Calculated properties

Within DFT-r2SCAN, SmLaRb2O4 in P2/m, no. 10 is found to have a hole effective mass at 5° from the a axis of 0.88 mₑ, a hole effective mass along the b axis of 1.7 mₑ and an effective mass of holes at 5° to the ab-plane normal of 3.4 mₑ. Within DFT-r2SCAN, Ta4TiSr3O15 in Pc, no. 7 is found to have a 3d-projected electron count per Ti site in the occupied bands of 2.0, a centroid of the occupied Ti 3d PDOS (E_VBM = 0) of -3.11 eV, a 5d-projected electron count per Ta site in the occupied bands of 2.3, a centroid of the occupied Ta 5d PDOS (E_VBM = 0) of -4.01 eV, a 2p-projected electron count per O site in the occupied bands of 5.0 and a centroid of the occupied O 2p PDOS (E_VBM = 0) of -2.47 eV. Within DFT-r2SCAN, Ba3Au4Sn2 in C2/m is found to have a Fermi-level DOS projected onto Ba 5d orbitals (per eV per Ba atom) of 0.48, a Fermi-level DOS projected onto Au 5d orbitals (per eV per Au atom) of 0.11, a Fermi-level DOS projected onto Sn 5s orbitals (per eV per Sn atom) of 0.035 and a Fermi-level DOS projected onto Sn 5p orbitals (per eV per Sn atom) of 1.46. Within DFT-r2SCAN, Zn3P2S8 in P-4n2, no. 118 is found to have an average Bader volume per Zn atom of 13.2 Å^3, an average Bader volume per P atom of 10.3 Å^3 and an average Bader volume per S atom of 27.3 Å^3.